Computed values

With r²SCAN+D3(BJ), we obtain for Al₄Se₃S (P3m1, #156) a m_h* (harmonic average over directions) of 0.546 m_0.
With PBEsol, we obtain for InGa₆AlN₈ (Cm, #8) (-3% [100] uniaxial strain) a m_h* (harmonic average over directions) of 0.502 m_0, a strain energy E_s of 10.01 meV/atom and an axial stress under uniaxial loading (tensile positive) of -8.897 GPa.